When gaseous SnCl(OH)3⁻ (doublet, anion of: chlorotrihydroxotin) is calculated with ωB97X-D3(BJ), the ∠(O–Sn–O)_max is 108 deg.